Calculations on orthorhombic YB3C3 (No. 67) with r²SCAN yield an energy of formation of -0.31 eV/atom.